First-principles data

LAK on r²SCAN geometries gives a Zn atom (bonded to 4 O; 3.31 Å from the defect) at an O vacancy (charge 0; the missing O was bonded to 3 In and 1 Zn; nearest metals Zn at 1.6 Å, In at 2.0 Å, In at 2.0 Å, In at 2.9 Å and In at 3.1 Å) in In-Zn-O in the amorphous phase (In:Zn at. ratio 1:1) (remark: such values missed their lab check; a learned potential made the glass; the sign means little, as η is near 1) a C_Q (e²qQ/h) of ⁶⁷Zn of -16.6 MHz.
HSE06 on r²SCAN geometries predicts that an O atom (bonded to 1 In, 1 Ga and 2 Zn at 1.87 to 2.16 Å) in amorphous In-Ga-Zn-O (In:Ga:Zn = 3:2:1) (defect-free, quenched sample 4) (remark: such values missed their lab check; a learned potential made the glass) has a ¹⁷O QCC (C_Q) of 2.73 MHz.